Calculated properties

With Boltzmann equation in the hybrid HSE06, we obtain for calcio-olivine (Ca₂SiO₄) (temperature: 300) an average lattice thermal conductivity at 300 K from the Boltzmann transport equation (HSE06) of 6.87 W/m-K, a lowest principal lattice thermal conductivity (LTC) at 300 K from an HSE06 phonon BTE calculation of 4.98 W/m-K, an anisotropy factor κ_lat(max)/κ_lat(min) at T = 300 K from the BTE with the HSE06 hybrid functional of 1.65, an average phonon broadening relative to mode frequency at 300 K from the BTE with the HSE06 hybrid functional of 1.48 % and a coherence (tunnelling) conductivity normalised to total κL at 300 K (HSE06 + BTE) of 6.03 %.
With Boltzmann equation in the hybrid HSE06, we obtain for pyrochlore Lu₂Sn₂O₇ (temperature: 300) an average lattice thermal conductivity at 300 K from the Boltzmann transport equation (HSE06) of 2.32 W/m-K, a lowest principal lattice thermal conductivity (LTC) at 300 K from an HSE06 phonon BTE calculation of 2.32 W/m-K, an anisotropy factor κ_lat(max)/κ_lat(min) at T = 300 K from the BTE with the HSE06 hybrid functional of 1.00, an average phonon broadening relative to mode frequency at 300 K from the BTE with the HSE06 hybrid functional of 5.77 % and a coherence (tunnelling) conductivity normalised to total κL at 300 K (HSE06 + BTE) of 26.14 %.
Calculations on chalcopyrite CuAlS₂ (temperature: 300) with Boltzmann equation in the hybrid HSE06 yield an average lattice thermal conductivity at 300 K from the Boltzmann transport equation (HSE06) of 5.97 W/m-K, a lowest principal lattice thermal conductivity (LTC) at 300 K from an HSE06 phonon BTE calculation of 5.95 W/m-K, an anisotropy factor κ_lat(max)/κ_lat(min) at T = 300 K from the BTE with the HSE06 hybrid functional of 1.01, an average phonon broadening relative to mode frequency at 300 K from the BTE with the HSE06 hybrid functional of 2.60 % and a coherence (tunnelling) conductivity normalised to total κL at 300 K (HSE06 + BTE) of 2.00 %.
Calculations on Mg₆GeO₈ (space group Fm3̄m, cubic) (temperature: 300) with Boltzmann equation in the hybrid HSE06 yield an average lattice thermal conductivity at 300 K from the Boltzmann transport equation (HSE06) of 13.79 W/m-K, a lowest principal lattice thermal conductivity (LTC) at 300 K from an HSE06 phonon BTE calculation of 13.79 W/m-K, an anisotropy factor κ_lat(max)/κ_lat(min) at T = 300 K from the BTE with the HSE06 hybrid functional of 1.00, an average phonon broadening relative to mode frequency at 300 K from the BTE with the HSE06 hybrid functional of 1.26 % and a coherence (tunnelling) conductivity normalised to total κL at 300 K (HSE06 + BTE) of 4.34 %.
With Boltzmann equation in the hybrid HSE06, we obtain for MgCdSi2P4 (space group I-4) (temperature: 300) an average lattice thermal conductivity at 300 K from the Boltzmann transport equation (HSE06) of 14.18 W/m-K, a lowest principal lattice thermal conductivity (LTC) at 300 K from an HSE06 phonon BTE calculation of 13.07 W/m-K, an anisotropy factor κ_lat(max)/κ_lat(min) at T = 300 K from the BTE with the HSE06 hybrid functional of 1.13, an average phonon broadening relative to mode frequency at 300 K from the BTE with the HSE06 hybrid functional of 0.73 % and a coherence (tunnelling) conductivity normalised to total κL at 300 K (HSE06 + BTE) of 0.72 %.
Calculations on beta-GaO(OH) (space group Pmn21) (temperature: 300) with Boltzmann equation in the hybrid HSE06 yield an average lattice thermal conductivity at 300 K from the Boltzmann transport equation (HSE06) of 10.91 W/m-K, a lowest principal lattice thermal conductivity (LTC) at 300 K from an HSE06 phonon BTE calculation of 8.42 W/m-K, an anisotropy factor κ_lat(max)/κ_lat(min) at T = 300 K from the BTE with the HSE06 hybrid functional of 1.86, an average phonon broadening relative to mode frequency at 300 K from the BTE with the HSE06 hybrid functional of 1.90 % and a coherence (tunnelling) conductivity normalised to total κL at 300 K (HSE06 + BTE) of 2.18 %.
With Boltzmann equation in the hybrid HSE06, we obtain for K₂ThTe₃ (space group C2/m, monoclinic) (temperature: 300) an average lattice thermal conductivity at 300 K from the Boltzmann transport equation (HSE06) of 0.87 W/m-K, a lowest principal lattice thermal conductivity (LTC) at 300 K from an HSE06 phonon BTE calculation of 0.58 W/m-K, an anisotropy factor κ_lat(max)/κ_lat(min) at T = 300 K from the BTE with the HSE06 hybrid functional of 1.95, an average phonon broadening relative to mode frequency at 300 K from the BTE with the HSE06 hybrid functional of 3.19 % and a coherence (tunnelling) conductivity normalised to total κL at 300 K (HSE06 + BTE) of 11.51 %.
Calculations on Ba₂Ag₂Te₃ (space group C2/m, monoclinic) (temperature: 300) with Boltzmann equation in the hybrid HSE06 yield an average lattice thermal conductivity at 300 K from the Boltzmann transport equation (HSE06) of 0.51 W/m-K, a lowest principal lattice thermal conductivity (LTC) at 300 K from an HSE06 phonon BTE calculation of 0.42 W/m-K, an anisotropy factor κ_lat(max)/κ_lat(min) at T = 300 K from the BTE with the HSE06 hybrid functional of 1.49, an average phonon broadening relative to mode frequency at 300 K from the BTE with the HSE06 hybrid functional of 7.23 % and a coherence (tunnelling) conductivity normalised to total κL at 300 K (HSE06 + BTE) of 27.48 %.